DFT results

interface between MgY and diamond(111) | DFT (r2SCAN) | interface energy: 1.86 J/m²